{"formula": "aqueous cleavage of the Si-O bond of SiH-O at a corner of the cage Si4O6, whose other corners bear H (a cluster model of hydrogen silsesquioxane) by HF", "case": "3 further explicit waters, etchant at 1 mol/L, associative path", "xc": "ωB97M-V/SMD//B3LYP-D4", "remark": "this method missed its lab check", "Gibbs free energy barrier at 25 °C (largest rise from the reactants or any preceding minimum) [kJ/mol]": 38.7, "log10 k (Eyring, per bond, k in s⁻¹, 25 °C, 1 M etchant)": 6.0, "log k_2 (Eyring, per bond, k_2 in M⁻¹ s⁻¹, 25 °C, infinite dilution)": 6.0}
{"formula": "rupture of the Si–O linkage in an anionic cluster model of borosilicate glass, Si(OH)3-OB(OH)3⁻, by HF with water as solvent", "case": "3 further explicit waters, etchant at 1 mol/L, associative path", "xc": "LC-ωPBE-D3(BJ)/SMD//B3LYP-D4", "remark": "this method missed its lab check", "Gibbs free energy barrier at 25 °C (largest rise from the reactants or any preceding minimum) [kJ/mol]": 61.0, "log10 k (Eyring, per bond, k in s⁻¹, 25 °C, 1 M etchant)": 2.1}